monoclinic lanthanum tantalate was studied in r2SCAN+rVV10, where its energy of the next band above the CBM at the same k-point, relative to the CBM equals 0.31 eV, its closest approach in energy of the top valence band to the next lower band around the VBM equals 0.00 eV, its lowest hole effective mass in any crystal direction equals 2.64 m₀, its hole effective mass in the heaviest direction equals 4.03 m₀, its absolute VBM offset between spin channels equals 0.00 eV and its separation ΔE between the top valence band and the next lower band at the hole band edge equals 0.14 eV.
inverse spinel zinc orthostannate [No. 74] was studied in r2SCAN+rVV10, where its energy of the next band above the CBM at the same k-point, relative to the CBM equals 3.39 eV, its closest approach in energy of the top valence band to the next lower band around the VBM equals 0.23 eV, its lowest hole effective mass in any crystal direction equals 0.78 m₀, its absolute VBM offset between spin channels equals 0.00 eV and its separation ΔE between the top valence band and the next lower band at the hole band edge equals 0.31 eV.
Within r2SCAN meta-GGA, olivine-type Mg2SiS4 is found to have an energy of the next band above the CBM at the same k-point, relative to the CBM of 0.67 eV, a closest approach in energy of the top valence band to the next lower band around the VBM of 0.12 eV, a lowest hole effective mass in any crystal direction of 0.85 m₀, a hole effective mass in the heaviest direction of 2.08 m₀, an absolute VBM offset between spin channels of 0.00 eV and a separation ΔE between the top valence band and the next lower band at the hole band edge of 0.21 eV.
Within r2SCAN+rVV10, barium triselenide [No. 113] is found to have an energy of the next band above the CBM at the same k-point, relative to the CBM of 0.34 eV, a closest approach in energy of the top valence band to the next lower band around the VBM of 0.00 eV, a lowest hole effective mass in any crystal direction of 1.90 m₀, a hole effective mass in the heaviest direction of 2.37 m₀, an absolute VBM offset between spin channels of 0.00 eV and a separation ΔE between the top valence band and the next lower band at the hole band edge of 0.00 eV.
Within r2SCAN meta-GGA, ilmenite potassium metaantimonate is found to have an energy of the next band above the CBM at the same k-point, relative to the CBM of 2.89 eV, a closest approach in energy of the top valence band to the next lower band around the VBM of 0.00 eV, a lowest hole effective mass in any crystal direction of 6.49 m₀, a hole effective mass in the heaviest direction of 19.83 m₀, an absolute VBM offset between spin channels of 0.00 eV and a separation ΔE between the top valence band and the next lower band at the hole band edge of 0.13 eV.
chalcopyrite copper gallium disulfide [No. 122] was studied in r2SCAN meta-GGA, where its energy of the next band above the CBM at the same k-point, relative to the CBM equals 1.10 eV, its closest approach in energy of the top valence band to the next lower band around the VBM equals 0.06 eV, its lowest hole effective mass in any crystal direction equals 0.71 m₀, its hole effective mass in the heaviest direction equals 1.05 m₀, its absolute VBM offset between spin channels equals 0.00 eV and its separation ΔE between the top valence band and the next lower band at the hole band edge equals 0.13 eV. When it is measured, the hole mass is 0.69 m_e (chalcopyrite).